Computed values

We ran PBEsol on r2SCAN+rVV10 geometries on a polar o-phase (Pca21) HfO$_{2}$ (101) film with 8 layers of metal ions and vacuum on both sides (polar axis ∥ c, double-sided HF adsorption at 1 per 36 Å² per face) (remark: not checked against measurements; includes the effect of the field from its faces' net charge; the bare film is only metastable; it may have no barrier to the lower form; only metastable) and found that its E$_{ads}$ per HF on the clean slab (negative if exothermic) is -2.825 eV. When an O atom (in C5O5W; bonded to C; 3.6 Å above the adsorbate-free surface's top heavy atom; one of 4 alike) of the adsorbed product of the step W(CO)6 → W(CO)5* + CO on α-cristobalite SiO$_{2}$(101) surface with 4.9 single silanol groups per nm² (surface coverage 0.61 nm⁻²) is calculated with r2SCAN on r2SCAN+rVV10 geometries (remark: the product may have lower forms), the Bader atomic charge q(O) in the electronic ground state is -1.14 e, the Bader charge on O in the core-hole state, including the charge of the hole is -0.68 e, the ΔN$_{Bader}$ of the adsorbate (core-hole state minus ground state, overestimates charge transfer) is 0.06 and the range of initial-state O 1s core-level shifts among like atoms (max − min) is 0.08 eV.